| Formula | Symmetry | System | Functional | Remark | Result |
|---|---|---|---|---|---|
| SnS2 (tin(IV) sulfide) | No. 141 | Rh_Sn center, sublattice concentration 1/8 | SOGGA11 | doubtful | substitution energy 0.7 eV |
| Bi2Mg2NaK | No. 99 | - | BLYP | - | calculated widest gap near the Fermi level 0.333 eV; calculated gap between filled and empty levels 0.333 eV |